Simulation summary

Calculations on Bi on P's site in zinc-blende GaP [F-43m] with DD-RSH-CAM yield a distance from the Bi atom to its nearest neighbour, Ga (charge +1) of 2.59 Å and a displacement of the Bi atom from the lattice site (charge +1) of 0.04 Å.